Calculated properties

[PBEsol] Ti2W5 (space group Fmmm), +2% uniaxial strain along [100]: maximum first-shell bond length around titanium = 2.747 angstrom, average lateral strain = -0.587 %